Simulation summary

As5P3 [P1], P1 order with 42% unlike pairs; SOGGA (remark: doubtful: it includes the strain energy of another functional's geometry); energy relative to the P1 order with 75% unlike pairs: -12.74 meV/atom